First-principles data

[PBEsol] rhombohedral RbNbO3 (rubidium niobate) (space group No. 160), in the KNbO3 lattice (remark: without LO-TO splitting): ω_max(Γ) = 555 cm-1
[PBEsol] trigonal SrCdZn2Si2 (space group No. 164) (remark: without LO-TO splitting): ω_max(Γ) = 293 cm-1
[MACE-MPA-0 (machine-learned potential)] cubic Mg3ZnSe4 (space group No. 215) (remark: without LO-TO splitting): ω_max(Γ) = 268 cm-1
[PBEsol] tetragonal CaNiSi3 (space group No. 107) (remark: without LO-TO splitting): ω_max(Γ) = 387 cm-1
[HSE06] AgCuIn2Te4 (space group I-4), at 4 GPa (remark: without LO-TO splitting): ω_max(Γ) = 194 cm-1
[PBEsol] Cd6ZnS2Se5 (space group R3m) (remark: without LO-TO splitting): ω_max(Γ) = 288 cm-1
[PET-OMat-S (machine-learned potential)] trigonal PbSi2CGe2 (space group No. 156), (11-20) biaxial strain, ε = +3% (remark: without LO-TO splitting): ω_max(Γ) = 659 cm-1
[HISS] tetragonal Fe4HfSi3 (space group No. 123) (remark: without LO-TO splitting): ω_max(Γ) = 486 cm-1